r2SCAN meta-GGA run on tetragonal ordered Sc0.5Al0.5N (P4/mmm) finished: maximum phonon frequency at Γ (simulation cell) = 652.9 cm-1
r2SCAN meta-GGA run on tetragonal HfSSi (P4/nmm) finished: maximum phonon frequency at Γ (simulation cell) = 420.8 cm-1
DFT (PBEsol) run on monoclinic ordered Sc0.25In0.25Ga0.5N (P2/m) finished: maximum phonon frequency at Γ (simulation cell) = 606.2 cm-1
GFN1-xTB (tight binding) run on triclinic Al3As4Ga2InP2 (P1) finished: maximum phonon frequency at Γ (simulation cell) = 398.6 cm-1, formation energy referenced to the Cm phases of InGa2Al3P6 and InGa2Al3As6 = -20.80 meV per atom
SevenNet-l3i5+D3(BJ) (machine-learned potential) run on AlGaAs2 (P3m1) finished: maximum phonon frequency at Γ (simulation cell) = 343.0 cm-1
MACE-MPA-0 (machine-learned potential) run on zinc blende mercury telluride finished: maximum phonon frequency at Γ (simulation cell) = 113.2 cm-1
DFT (PBE) run on trigonal La2LuO6Sc (P3m1) finished: maximum phonon frequency at Γ (simulation cell) = 620.7 cm-1
DFT (PBE) run on rhombohedral BaBr6Cs4 (R-3c) finished: maximum phonon frequency at Γ (simulation cell) = 121.2 cm-1
PET-OMat-S (machine-learned potential) run on orthorhombic Al2B2N3P (Fmm2) finished: maximum phonon frequency at Γ (simulation cell) = 852.2 cm-1
DFT (PBEsol) run on ScGa2N3 (Cmc21) finished: maximum phonon frequency at Γ (simulation cell) = 647.7 cm-1
DFT (PBE) run on cubic ordered Mg0.25Zn0.75O (Pm-3m) finished: maximum phonon frequency at Γ (simulation cell) = 455.9 cm-1, formation energy referenced to the Fm-3m phases of MgO and ZnO = -4.057 meV per atom
DFT (PBEsol) run on cubic cesium silver indium chloride finished: maximum phonon frequency at Γ (simulation cell) = 275.9 cm-1